Calculated properties

According to PBEsol, the point defect Cl_O (site 3 of 4) in Mn2Ca3O7 (#36) (1 out of 28) (remark: not the ground state) has a substitution energy E_sub of 3.1 eV. According to r2SCAN+rVV10, the (100) surface of MgNiSi (P4/nmm) (3.8 Å film) (remark: doubtful) has a workfunction of 4.3 eV. At the PET-OMat-S (machine-learned potential) level, the (10-10) facet of PdCrAs (#189) (5.6 Å thick film) shows a specific surface energy of 0.9 J/m². At the optB86b-vdW level, ordered Sc0.75Al0.25N (#215) shows a Voigt–Reuss–Hill shear modulus of 48.76 GPa, an aggregate Young's modulus Y (VRH) of 132.4 GPa, an alloy formation enthalpy from the F-43m parent compounds AlN and ScN of 72.86 meV per atom, a Poisson's ratio (Voigt–Reuss–Hill average) of 0.358, a polycrystalline longitudinal sound velocity of 8.080 km s⁻¹ and an aggregate shear-wave velocity V_S of 3.803 km s⁻¹. According to AM05, the (001) facet of Zn2SiF8 (#12) (8.5 Å thick film) has an E_vac − E_CBM of 3.4 eV. According to PBEsol, EuZnSbF (P4/nmm) has an aggregate shear-wave velocity V_S of 1.671 km s⁻¹ and a Debye temperature derived from elastic moduli of 204.4 K. At the PBEsol+SOC level, Au substituting for Al in γ′-Ni3Al (Pm-3m) (1 in 8) (remark: doubtful) shows a total spin magnetic moment of the cell of 6.042 μ_B. According to r²SCAN, Si substituting for Al in In2GaAlAs4 (P3m1) (1 in 4) has a length of lattice vector a of 4.168 Å, a c lattice constant of 13.64 Å, a mean distance between the dopant and its 4 nearest neighbours of 2.468 Å and a change in average atomic volume of 0.214 %.